Task: estimate the HSE06 (relaxed in HSE06) result for H interstitial in amorphous In-Sc-O (In:Sc = 5:1) (mean over sites) (remark: a learned potential made the glass; probably too shallow; leaves out levels buried in the valence band, so may be too shallow).
Answer: filled Kohn-Sham level of H relative to the conduction band minimum (charge -1) -2.08 eV